Q: What does r2SCAN+rVV10//rev-vdW-DF2 give for the reaction Rh(MeCp)(chd)* → Rh(cyclo[C(CH2)CHCHCHCH])(chd)* + H* on Rh(111) precovered with 1.3 (MeCp) per nm² (1.57 nm² cell, chd: 1,3-cyclohexadiene) (remark: the same calculation in rev-vdW-DF2 missed its lab check on clean surfaces' barriers; the slab's lower magnetic state isn't used)?
A: The barrier height from the adsorbed reactant to the transition state is 0.36 eV and the difference in gas-referenced transition-state energy between the covered and clean surfaces (covered − clean) is 0.45 eV.

Q: What does RPBE//rev-vdW-DF2 give for surface decomposition of CH2CH* to C2H2* + H* on the Al termination of Ni2Al3(10-11)?
A: The barrier height from the adsorbed reactant to the transition state is 0.66 eV.

Q: What does optB88-vdW//rev-vdW-DF2 give for the loss of one H atom from adsorbed HCOO to the Pt(111) surface, leaving CO2* and H* (remark: the same calculation in rev-vdW-DF2 missed its lab check)?
A: The barrier height from the adsorbed reactant to the transition state is 1.09 eV.

Q: What does r2SCAN+rVV10//rev-vdW-DF2 give for the reaction CH3NCH* → CH3N* + CH* on Al-terminated NiAl(100) (remark: the same calculation in rev-vdW-DF2 missed its lab check)?
A: The barrier height from the adsorbed reactant to the transition state is 1.28 eV.

Q: What does r2SCAN+rVV10//rev-vdW-DF2 give for the reaction Hf(CH3O)(MeCp)2* → Hf(CH3O)(MeCp)* + (MeCp)* on Si-terminated HfSi(210) (axes b < c < a) (remark: the same calculation in rev-vdW-DF2 missed its lab check; DFT didn't follow the whole path)?
A: The barrier height from the adsorbed reactant to the transition state is 0.73 eV.

Q: What does optB88-vdW//rev-vdW-DF2 give for SiH2OC(CH3)(CHC(CH3)(O))* → SiHOC(CH3)(CHC(CH3)(O))* + H* on Co(0001) (remark: the same calculation in rev-vdW-DF2 missed its lab check; the barrier may be far too high, as the path may not begin at the reactant's lowest pose)?
A: The barrier height from the adsorbed reactant to the transition state is 0.22 eV.

Q: What does rev-vdW-DF2 give for the reaction Cu(hfac)(cod)* → Cu(hfac)* + cod* on Al-terminated θ-CuAl2(001) precovered with 3.8 CH3 per nm² (1.83 nm² cell, cod: 1,5-cyclooctadiene, hfac: hexafluoroacetylacetonate) (remark: this method missed its lab check on clean surfaces' barriers; the surface itself rearranges; a bond is so stretched that an adsorbate may be little more than its pieces; an adsorbed state may be short-lived; it may split as it lands; the saddle has no imaginary mode on a rigid slab; the search may have missed a lower arrangement of the layer; further bonds break past the saddle)?
A: The barrier height from the adsorbed reactant to the transition state is 0.96 eV.

Task: estimate the optB88-vdW//rev-vdW-DF2 result for Si2Cl6* → SiCl2SiCl3* + Cl* on Ni/Si-terminated NiSi(111) with 1.3 iPr-amd per nm² (1.54 nm² cell, iPr-amd: N,N'-diisopropylacetamidinate) (remark: the same calculation in rev-vdW-DF2 missed its lab check on clean surfaces' barriers).
Answer: barrier height from the adsorbed reactant to the transition state 0.50 eV and transition-state energy referenced to the vapour-phase reactant -0.38 eV